Simulation summary

Q: What does rev-vdW-DF2 give for hfac adsorbed on Ir(100) (hfac: hexafluoroacetylacetonate) (remark: this method missed its lab check)?
A: The formation energy (against H2O(g), CH4(g), HF(g) and H2(g)) is 7.82 eV.

Task: estimate the transition-state theory on RPBE//r2SCAN+rVV10 result for the etch step (*Si)2(*SiH)Si• + CF4(g) → (*Si)2(*SiH)SiF + CF3(g) (the dangling bond taking F from CF4) on Si(100)-(2×1):H with one H per dimer atom (supercell cross-section 1.18 nm²) (remark: r2SCAN+rVV10 missed its lab check on barriers; semilocal DFT tends to lower or remove radicals' barriers).
Answer: log10 of the rate of crossing the barrier in s⁻¹ (from the gas at 1 Torr, per free site, 25 °C) -16.8, log10 of the rate of crossing the barrier in s⁻¹ (from the gas at 1 Torr, per free site, 250 °C) -8.1 and log10 of the rate of crossing the barrier in s⁻¹ (from the gas at 1 Torr, per free site, 600 °C) -3.2

Q: What does rev-vdW-DF2 give for the H-transfer step from adsorbed CH2CHCC to the Rh(100) surface, CH2CHCC* → CHCHCC* + H* (remark: not checked against measurements)?
A: The reaction energy (each species adsorbed separately) is -0.07 eV.

Q: What does RPBE//rev-vdW-DF2 give for the reaction Si3H8* → SiH3SiH2SiH2* + H* on Ru/Si-terminated CsCl-type RuSi(110) precovered with 14.4 Si per nm² (cell cross-section 0.97 nm^2) (remark: not checked against measurements; the surface itself rearranges)?
A: The reaction energy (each species adsorbed separately) is -0.44 eV.

Q: What does DFT (PBEsol) give for Cr at the Rh(111)/β-Si3N4(0001) coincidence interface (solute coverage 1 atom per 1.56 nm², 25:3 coincidence cell, 30° rotation, Si3N4 strained 2% and 2%) (remark: the same calculation in r2SCAN missed its lab check; an idealized interface, with no sites tried inside the Si3N4; the fracture surfaces are metastable; includes a transfer of charge that parted faces wouldn't have)?
A: The Rice-Wang change in the work of separation per solute atom (negative if embrittling) (solute on the Si3N4 fracture surface) is 1.06 eV.

Task: estimate the HSE06 on r2SCAN geometries result for an O atom (bonded to 1 In and 3 Zn; 3.36 Å from the defect) at an O vacancy (charge 0; the missing O was bonded to 2 In and 2 Zn; nearest metals In at 1.5 Å, Zn at 2.0 Å, In at 2.5 Å, Zn at 2.5 Å and Zn at 3.3 Å) in amorphous In-Zn oxide (In:Zn = 1:5) (remark: such values missed their lab check; a learned potential made the glass; includes a lasting rearrangement of the glass).
Answer: quadrupole coupling C_Q of ¹⁷O -1.84 MHz

Task: estimate the PBEsol on HSE06 geometries result for a pair made of substitutional oxygen and substitutional tin (O_C–Sn_C) in carbon (Fd-3m, no. 227) (charge +1, spin 1/2, about Cs symmetry, nucleus: C with 4 C at 1.51 to 1.56 Å, 1.51 Å from the atom with the most spin).
Answer: isotropic ¹³C hyperfine coupling a -11.9 MHz, axial ¹³C hyperfine coupling b (A∥ = a + 2b) -0.94 MHz and net spin on the atom (in its Voronoi cell) -0.001 electrons

Q: What does r2SCAN with semicore states give for a Zn atom (bonded to 4 O at 1.91 to 2.05 Å) in non-crystalline Ga-Zn oxide of metal composition Ga:Zn = 1:5 (non-defective cell, melt-quench realization 7) (remark: such values missed their lab check; a learned potential made the glass)?
A: The quadrupole coupling C_Q of ⁶⁷Zn is 23.3 MHz.

Q: What does LC-ωPBE-D3(BJ)/SMD//B3LYP-D4 give for the oxidation of the Ga–Sb bond in the GaSb cluster model GaCl2(H2O)-SbH2 by H2O2 in aqueous solution (3 further explicit waters, etchant at 1 mol/L, a second alternative to the lowest path found, multistep oxidation) (remark: this method missed its lab check; the vibrations don't confirm a saddle; the metal has fewer neighbors than in many solids, so may react far more easily than its film; the metal may hold too few waters; ωB97M-V's barriers on metals are below measured ones)?
A: The Gibbs energy barrier at 25 °C (largest rise from the reactants or any minimum reached first) is 135.0 kJ/mol.

Task: estimate the HSE06-D3(BJ)//r2SCAN+rVV10 result for the etch reaction CoF2(s) + 2 CH4(g) → Co(CH3)2(g) + 2 HF(g) of periodic bulk crystal of CoF2 (P42/mnm) (remark: only r2SCAN+rVV10 has a lab check's verdict).
Answer: overall reaction energy per atom removed 5.93 eV

Q: What does DD-RSH-CAM give for Br on Te's site in BiSbTe3 (P2/m) (an ordered alloy, on the 1e site with 2 Sb + 4 Bi neighbours at a mean 3.23 Å) (remark: a further charge may be stable; this method missed its lab check)?
A: The highest stable charge is 1 e and the lowest stable charge is 0.00 e.

Q: What does r2SCAN on HSE06 geometries give for a pair made of a silicon-on-carbon antisite and vanadium on the silicon site in 4H-carborundum (4H polytype, charge 0, spin 1/2, on the quasi-cubic site of C and the quasi-cubic site of Si, about C1 symmetry, nucleus: Si with 4 C at 1.86 to 1.94 Å, 2.67 Å from the atom with the most spin) (remark: the isotropic part lacks core polarization)?
A: The isotropic ²⁹Si hyperfine coupling a is -20.6 MHz and the axial ²⁹Si hyperfine coupling b (A∥ = a + 2b) is -1.00 MHz.

Task: estimate the RPBE result for interstitial C in TiSi (Pnma) (remark: not checked against measurements).
Answer: formation energy relative to that of C's most stable site (extreme Si-rich limit, where a native defect costs no energy) 0.09 eV

Task: estimate the r2SCAN+rVV10 result for NH2 adsorbed on fluorinated bixbyite Y2O3(111), with 9.3 F per nm² (coverage 0.52 per nm², intact) (remark: one of several forms of this termination).
Answer: deformation energy of the surface 0.08 eV, deformation energy of the adsorbate 0.02 eV, interaction energy of the deformed adsorbate and surface -0.93 eV, nonlocal dispersion term of the adsorption energy -0.10 eV, zero-point energy change on adsorption 0.09 eV and highest harmonic wavenumber of the adsorbate 3525 cm-1

Task: estimate the DFT (r2SCAN) result for aluminum vacancy near the interface of (0001)-oriented Al0.25Ga0.75N with Al2O3 (4.1 Å into the Al0.25Ga0.75N from interface 2 (N-face (000-1) Al0.25Ga0.75N against Al2O3), site bonded to 4 N) (remark: one site in one model; a broken-symmetry spin state; the same calculation in HSE06 missed its lab check).
Answer: effective correlation energy U (charge 0) 0.82 eV

Q: What does HSEsol give for F on O's site next to Zn on Al's site in α-Al2O3 (R-3c) (in its lowest form at each charge) (remark: not checked against measurements)?
A: The relaxation volume (charge 0) is 5.6 Å³, the slope of the formation energy with tensile biaxial strain in the (001) plane (charge 0) is -158 meV/%, the slope of the formation energy with tensile strain under uniaxial stress along [100] (charge 0, minimum over orientations) is -75 meV/% and the slope of the formation energy with tensile strain under uniaxial stress along [100] (charge 0, maximum over orientations) is -42 meV/%.